Simulation summary

crystal  case  method  remark  initial-state O 1s binding-energy shift (relative to its element's mean in the defect-free film) [eV]  initial-state O 1s binding-energy shift (relative to the same atom without the defect) [eV]
amorphous indium zinc oxide with an atomic In:Zn ratio of 2:1  O atom (bonded to 2 In and 2 Zn; 3.58 Å from the defect) at an O vacancy holding two H (charge +2; as one H on metal and a hydroxyl; the missing O was bonded to 2 In and 2 Zn; nearest metals In at 2.0 Å, Zn at 2.1 Å, In at 2.7 Å, Zn at 3.3 Å and Zn at 3.4 Å)  r2SCAN  not checked against measurements; a learned potential made the glass; without the cell's charged background, about 0.2 eV higher per unit of positive charge; with the core hole its sign may differ  -0.17  0.20
amorphous In-Ga-Zn-O (In:Ga:Zn = 2:1:2)  O atom (bonded to 2 In and 1 Zn; 2.92 Å from the defect) at interstitial H (charge -1; as H on metal; nearest metals In at 1.9 Å, In at 2.0 Å, Zn at 3.1 Å, Zn at 3.3 Å and Zn at 3.5 Å)  r2SCAN  not checked against measurements; a learned potential made the glass; usually not the lowest form at this charge; includes a lasting rearrangement of the glass; without the cell's charged background, about 0.2 eV higher per unit of positive charge; with the core hole its sign may differ  -0.76  -0.21
low-density amorphous InGaZnO$_{4}$ (4.75 g/cm³)  O atom (bonded to 2 Ga and 1 Zn; 2.77 Å from the defect) at an O vacancy holding two H (charge 0; as two H on metals; the missing O was bonded to 2 In and 1 Ga; nearest metals Ga at 1.7 Å, In at 2.0 Å, In at 2.4 Å, Ga at 3.3 Å and Zn at 3.8 Å)  r2SCAN  not checked against measurements; a learned potential made the glass; with the core hole its sign may differ  0.33  0.11
amorphous In-Ga-Zn-O (In:Ga:Zn = 1:2:1)  O atom (bonded to 1 In and 2 Ga; 3.90 Å from the defect) at an O vacancy holding one H (charge -1; as H on metal; the missing O was bonded to 1 Ga and 3 Zn; nearest metals Zn at 1.7 Å, Zn at 1.8 Å, Zn at 2.3 Å, Ga at 2.8 Å and In at 3.5 Å)  r2SCAN  not checked against measurements; a learned potential made the glass; metals trap two of the electrons, and in HSE06 such forms are almost never as stable as charge +1; without the cell's charged background, about 0.2 eV higher per unit of positive charge; with the core hole its sign may differ  -0.10  0.10